Compound	Space group	Case	Theory	Remark	Result
Sr2PbSnF8	P4mm	on the lattice of Ba2PbSnF8	PBE+D3(BJ)	-	mean nearest-neighbour distance 2.320 Å; d_avg (Sr site to first-shell neighbours) 2.792 Å
NaBr	Fm-3m	on the lattice of NaCl	r2SCAN meta-GGA	-	mean nearest-neighbour distance 2.793 Å; average of the 6 shortest interatomic distances from the Br site 2.793 Å
SnSe₂	-	2D sheet, +1.2% biaxial strain in its plane	DFT (PBE)	-	mean nearest-neighbour distance 2.759 Å; thickness between the outermost atoms 3.162 Å; minimum first-shell coordination distance d_min of Sn 2.759 Å; d_max from Sn to its first coordination shell 2.759 Å
AlGa₃P₄	P-4m2	on the lattice of Ga3AlAs4	DFT (PBE)	-	mean nearest-neighbour distance 2.485 Å; average of the 4 shortest interatomic distances from the P site 2.487 Å
Ti3TaNb2C6	P2/m	+4.5% shear strain between [100] and [001]	r2SCAN meta-GGA	-	mean nearest-neighbour distance 2.172 Å; minimum first-shell coordination distance d_min of Ti 2.160 Å; d_max from Ti to its first coordination shell 2.261 Å
SnGa₂Cd₃O₈	Cm	+2.4% biaxial strain in the (001) plane, other dimensions held	DFT-LDA	-	mean nearest-neighbour distance 2.039 Å; minimum first-shell coordination distance d_min of Cd 2.157 Å; d_max from Cd to its first coordination shell 2.823 Å
ZrHfSi₂	Pmc2₁	+2.4% shear strain between [001] and [010]	DFT (PBE)	-	mean nearest-neighbour distance 2.597 Å; minimum first-shell coordination distance d_min of Zr 2.715 Å; d_max from Zr to its first coordination shell 2.946 Å
In₃Sc₂Y₃N₈	Pm	+3% uniaxial strain along [010], other dimensions held	DFT (PBE)	-	mean nearest-neighbour distance 2.192 Å; minimum first-shell coordination distance d_min of Sc 2.100 Å; d_max from Sc to its first coordination shell 2.231 Å
α-Ga2O3	R-3c	+2% uniaxial strain along [0001], other dimensions held	r2SCAN meta-GGA	-	mean nearest-neighbour distance 1.943 Å; minimum first-shell coordination distance d_min of O 1.943 Å; d_max from O to its first coordination shell 2.089 Å
marcasite-type CrSb₂	-	on the lattice of NiSb2	DFT (PBEsol)	-	mean nearest-neighbour distance 2.508 Å; average of the 6 shortest interatomic distances from the Cr site 2.557 Å
Bi₂Ag₃In₂	C2/m	-	DFT (PBE)	doubtful	mean nearest-neighbour distance 2.984 Å; a-axis length 6.152 Å; cell parameter along the b axis 3.522 Å; cell parameter along the c axis 16.00 Å; lattice angle β of the conventional cell 97.13 degrees; average of the 6 shortest interatomic distances from the Bi site 3.093 Å
TiIn₂MgS₆	R3	on the lattice of MgBi2TiS6	DFT (PBEsol)	-	mean nearest-neighbour distance 2.521 Å; average of the 6 shortest interatomic distances from the In site 2.696 Å
GaIn₅N₆	P3m1	+3% biaxial strain in the (0001) plane, other dimensions held	DFT (PBEsol)	-	mean nearest-neighbour distance 2.142 Å; minimum first-shell coordination distance d_min of N 1.951 Å; d_max from N to its first coordination shell 2.209 Å
KCuH3	I4/mcm	-	DFT (PBEsol)	doubtful: the cell's symmetry or starting geometry may have kept it from a lower structure	mean nearest-neighbour distance 1.829 Å
AuNaClI	Pmm2	-	PBE+D3(BJ)	doubtful	mean nearest-neighbour distance 2.669 Å
AlMnY₂O₆	R-3	on the lattice of La2MnAlO6	DFT (PBE)	-	mean nearest-neighbour distance 2.027 Å; average of the 3 shortest interatomic distances from the Y site 2.261 Å
Cd₂SSe	P6₃mc	on the lattice of Hg2SSe	DFT (PBEsol)	-	mean nearest-neighbour distance 2.580 Å; average of the 4 shortest interatomic distances from the Cd site 2.609 Å
Hf₄Zn₃SnO₁₂	Im-3	+2.4% uniaxial strain along [110], other dimensions held	DFT (PBEsol)	-	mean nearest-neighbour distance 2.093 Å; minimum first-shell coordination distance d_min of O 2.020 Å; d_max from O to its first coordination shell 2.098 Å
Ga₃InN₄	P6₃mc	+2.25% shear strain between [1-100] and [0001]	r2SCAN meta-GGA	-	mean nearest-neighbour distance 1.972 Å; minimum first-shell coordination distance d_min of In 2.121 Å; d_max from In to its first coordination shell 2.168 Å
AgAl7	Pmmm	on the lattice of CuAl7	DFT (PBEsol)	-	mean nearest-neighbour distance 2.782 Å; average of the 12 shortest interatomic distances from the Ag site 2.804 Å
SnGe₅	C2/m	+1% biaxial strain in the (001) plane, other dimensions held	DFT (PBE)	-	mean nearest-neighbour distance 2.534 Å; minimum first-shell coordination distance d_min of Sn 2.661 Å; d_max from Sn to its first coordination shell 2.696 Å
NaCl-type BaS	-	+2% uniaxial strain along [110], other dimensions held	DFT (PBEsol)	-	mean nearest-neighbour distance 3.175 Å; minimum first-shell coordination distance d_min of S 3.175 Å; d_max from S to its first coordination shell 3.206 Å
GaB₅N₆	P-62m	-2.4% biaxial strain in the (11-20) plane, other dimensions held	r²SCAN+D3(BJ)	-	mean nearest-neighbour distance 1.464 Å; minimum first-shell coordination distance d_min of Ga 1.736 Å; d_max from Ga to its first coordination shell 1.737 Å
In6GaPAs6	Imm2	+2.4% shear strain between [010] and [001]	DFT (PBE)	-	mean nearest-neighbour distance 2.617 Å; minimum first-shell coordination distance d_min of As 2.532 Å; d_max from As to its first coordination shell 2.680 Å
NbTaN₂	P-6	on the lattice of TaVN2	DFT (PBEsol)	-	mean nearest-neighbour distance 2.029 Å; d_avg (Nb site to first-shell neighbours) 2.047 Å
TaScO₄	P-4m2	at 5 GPa	DFT-LDA	doubtful	mean nearest-neighbour distance 1.990 Å; minimum first-shell coordination distance d_min of Ta 1.958 Å; d_max from Ta to its first coordination shell 1.958 Å
GaCuO₂	Cmc2₁	+1.5% biaxial strain in the (001) plane, other dimensions held	rev-vdW-DF2	-	mean nearest-neighbour distance 1.901 Å; minimum first-shell coordination distance d_min of Ga 1.845 Å; d_max from Ga to its first coordination shell 2.022 Å
SnSTe	-	2D sheet, +0.5% biaxial strain in its plane	DFT (PBE)	-	mean nearest-neighbour distance 2.734 Å; thickness between the outermost atoms 10.47 Å; minimum first-shell coordination distance d_min of Sn 2.611 Å; d_max from Sn to its first coordination shell 2.956 Å
BiScO3	Pm-3m	on the lattice of BiAlO3	DFT (PBEsol)	-	mean nearest-neighbour distance 2.036 Å; average of the 6 shortest interatomic distances from the Sc site 1.880 Å
Pd₃Co₃FeMn	P4mm	on the lattice of MnFeCo3Ni3	DFT (PBEsol)	-	mean nearest-neighbour distance 2.374 Å; average of the 12 shortest interatomic distances from the Pd site 2.520 Å
CdMgSe₂	P3m1	on the lattice of MgCdS2	DFT (PBEsol)	-	mean nearest-neighbour distance 2.470 Å; average of the 4 shortest interatomic distances from the Se site 2.488 Å
CoPbH3	Cmcm	+2.4% biaxial strain in the (010) plane, other dimensions held	rVV10	-	mean nearest-neighbour distance 1.500 Å; d_max from H to its first coordination shell 1.691 Å